When the (100) surface plane of GaAl<sub>2</sub>N<sub>3</sub> (space group I-4m2, tetragonal) (thickness t = 6.3 Å) is calculated with hybrid DFT (HSE06), the average nearest-neighbour interatomic distance is 1.835 Å, the film thickness measured between the outermost atomic centers is 4.705 Å and the shortest interatomic contact is 1.778 Å.

We ran DFT (PBEsol) on the (100) surface of V4Fe4Ir5 (space group I4/m) (4.7 Å film) (remark: doubtful) and found that its surface energy γ is 3.4 J m-2.

When Ti<sub>V</sub> (site 2 of 2) in ZrV<sub>2</sub> (space group P6<sub>3</sub>/mmc, hexagonal) (1 out of 24) is calculated with hybrid DFT (HSE06), the near-Fermi-level density of states (DOS, window half-width ≈ 0.4 eV) is 0.971 states/eV per atom.

We ran DFT (PBEsol) on LaSnO (space group P4/nmm) and found that its atomic volume is 23 A^3/atom.